| formula | symmetry | system | theory | electronic density of states near the Fermi level (within about 0.2 eV) [states/eV per atom] | elastic strain energy [meV per atom] | mean in-plane stress σ<sub>∥</sub> (positive = tensile) [GPa] |
|---|---|---|---|---|---|---|
| gold silver bromide (AuAgBr<sub>5</sub>) | C2/m, #12 | -1.6% (100) biaxial strain | rev-vdW-DF2 | 0.355 | 2.701 | -0.859 |